Ba2Al3Ge (P-6m2, hexagonal) by SevenNet-0 (machine-learned potential) => lowest Γ-point phonon frequency excluding acoustic modes (imaginary reported as negative) 45.18 cm^-1
Sc3Ni2Zn (P4/mmm, tetragonal), (100)-plane biaxial strain: -1.2% by BLYP => DOS within ~0.2 eV of EF 0.693 states/eV per atom, total energy per atom referenced to zero strain 2.377 meV per atom, average in-plane stress (tensile positive) -1.738 GPa
IF3 (Cmc2_1, orthorhombic) by HSE06+D3(BJ) => lowest Γ-point phonon frequency excluding acoustic modes (imaginary reported as negative) 35.67 cm^-1
Ba2Pd3 (Immm) by BEEF-vdW => DOS within ~0.2 eV of EF 0.319 states/eV per atom
Ba3MgO (Pm-3m, cubic), under biaxial strain of +2% in the (001) plane, other dimensions fixed by DFT (r2SCAN) => average nearest-neighbor distance 3.059 Å, smallest first-neighbour distance of barium 2.797 Å, maximum first-shell bond length around barium 2.853 Å
SnB2TiO6 (R-3, rhombohedral), (11-20)-plane biaxial strain: +1.6% by r2SCAN+rVV10 => total energy per atom referenced to zero strain 4.012 meV per atom, average in-plane stress (tensile positive) 3.572 GPa
V4AlMo3 (Fmmm, orthorhombic) by DFT-PBEsol => θD from elastic constants 452.8 K
ordered Ca2SiSe3.5S0.5 (Pm, monoclinic), (100)-plane biaxial strain: -0.8% by DFT-PBEsol => static εr 13
BaScGeF (P4/nmm, tetragonal), (110)-plane biaxial strain: +2% by DFT (r2SCAN) => cell volume per atom 26 Å3/atom
ordered KAl0.5Ga0.5Se2 (I-4, tetragonal) by DD-RSH-CAM => theoretical electronic band gap 3.9 eV
Si7C (Pmm2, orthorhombic) by hybrid DFT (HSE06) => cell volume per atom 17 Å3/atom
ordered Ta1.5Nb0.5HfC3 (P3m1, trigonal), lattice parameters set to Ta3NbTi2C6 values by TPSS => DOS within ~0.4 eV of EF 0.278 states/eV per atom
BaCu2As2 (P4/nmm, tetragonal), strained +3.6% in shear between [001] and [100] by DFT (r2SCAN) => average nearest-neighbor distance 2.656 Å, smallest first-neighbour distance of copper 2.481 Å, maximum first-shell bond length around copper 2.598 Å
BaSr2MgAg2 (I4mm, tetragonal) by PET-MAD-S 1.6 (machine-learned potential) => cell volume per atom 33 Å3/atom
SrCaCu2As2 (P-3m1) by PET-OMat-S (machine-learned potential) (remark: without LO-TO splitting) => highest phonon wavenumber at q = 0 (without LO–TO splitting) 206 cm^-1
LuScCu2O4 (P-3m1, trigonal) by r2SCAN+D3(BJ) => cell volume per atom 13 Å3/atom
HgP2 (Pna2_1, orthorhombic), +1.5% [001] uniaxial strain by DFT (r2SCAN) => cell volume per atom 23 Å3/atom
LiIn2SbS2 (I-4m2, tetragonal), lattice parameters set to LiIn2AsS2 values by DFT (LDA) => DOS within ~0.2 eV of EF 0.108 states/eV per atom
ordered Mg0.75Zn0.25Se (P-43m, cubic) by AM05 => elastic stiffness c44 25.41 GPa, Hill-averaged Poisson ratio 0.338, longitudinal wave velocity of the polycrystalline aggregate 4.460 km/s, speed of sound (shear waves, polycrystal) 2.206 km/s, θD from elastic constants 250.7 K
HfZrZnAg (P4mm) by DFT-PBEsol => formation energy per atom -0.1 eV/atom
TiPtPdZn (I-4m2) by PBEsol+DMFT => largest lasting magnetic moment of any d shell in the paramagnetic regime 0.168 μB, max. d-shell μ_inst 1.616 μB, quasiparticle mass renormalisation 1.137
HfAgInSn (Pmmm, orthorhombic) by DFT-PBEsol => DOS within ~0.2 eV of EF 0.408 states/eV per atom, mean magnitude of the group velocity on the Fermi surface 6.507 10⁵ m/s, Hill-averaged shear modulus GH 37.09 GPa, VRH Young's modulus 99.17 GPa, directionally averaged bare plasma frequency 5.673 eV, orientationally averaged ρλ figure of merit 12.45 10⁻¹⁶ Ω m²
HHgOF (Pnma, orthorhombic) by DFT-PBEsol => conduction-band effective mass 0.45 m_e
In2BiSbSe4 (P2/m, monoclinic), (001)-plane biaxial strain: -1.6% by DFT (r2SCAN) => cell volume per atom 27 Å3/atom